1. monoclinic Mg(ClO2)2 (P21/c, #14): HSE06 hybrid DFT computed VBM–CBM gap 4.5 eV